DFT results

With PBEsol on r²SCAN+rVV10 geometries, we obtain for a shorted capacitor of polar (Pca21) Hf0.5Zr0.5O2 (111) between Ir(111) electrodes (6 cation planes thick, ordered alloy, fcc Ir strained to fit the film, abrupt single-domain model, polarization counted from cubic fluorite, with 1/2 O removed and 1/2 F added for each outermost cation at its top interface, polarized away from the top interface) (remark: not checked against measurements) a shift of the top interface's electron barrier from the stoichiometric interface's of -0.29 eV.